First-principles data

Crystal; System; Theory; Remark; Built-in potential difference at zero D field (electron SBH, top minus bottom) [V]
polar Pca2_1 ZrO2(111) slab between the (0001) faces of two ruthenium electrodes shorted together; 6 cation planes thick, hcp Ru strained to fit the film, abrupt single-domain model, polarization counted from cubic fluorite, with 1 O removed for each outermost cation at its top interface; TASK on r2SCAN+rVV10 geometries; "not checked against measurements; such voltages were far off in lab checks, mostly with the wrong sign"; -0.44
ferroelectric Pca2_1 Hf0.5Zr0.5O2(001) film sandwiched between Ta-terminated TaN(111) electrodes under short-circuit conditions; 8 cation planes thick, ordered alloy, rock-salt TaN strained to fit the film, abrupt single-domain model, polarization counted from cubic fluorite, with 1/2 O added and 1/2 H added for each outermost cation at its top interface; r2SCAN+rVV10; "not checked against measurements; an electrode reconstructed; such voltages were far off in lab checks, mostly with the wrong sign"; -0.49